With SG4, we obtain for triclinic CsGeS5Ta(100) (P-1, #2) (slab thickness = 13.2 Å) a computed energy band gap of 1.43 eV. In experiments on bulk CsGeS5Ta (triclinic), the band gap is 1.99 eV.

With LDA, we obtain for a slab model of the (010) surface of Ni5Si (around 11 angstroms thick, outermost nickel swapped out for cobalt) a computed energy band gap of 0.00 eV.

Calculations on the (110) surface of VPt (P4/mmm) (17.0 Å film) with HSE06 yield a computed energy band gap of 0.00 eV.

Calculations on TiSi2C3 (Imm2) with GW (G0W0@r2SCAN) yield a computed energy band gap of 1.61 eV.

Calculations on a slab model of the (11-20) surface of Br6GeTlY (film thickness ~14 Å, plane indexed on the ordered lattice, I replacing the outermost Br atoms) with HSE06 yield a computed energy band gap of 3.86 eV.

With HISS, we obtain for tetragonal CdCoOS (P4/nmm, #129) a computed energy band gap of 0.00 eV.

With HSE12, we obtain for tetragonal BaFe2Si2(100) (I4/mmm, #139) (slab thickness = 8.1 Å) a computed energy band gap of 0.00 eV.

With HSE06, we obtain for orthorhombic Co2GeNi2Si3(110) (Fmm2, #42) (slab thickness = 8.8 Å) a computed energy band gap of 0.00 eV.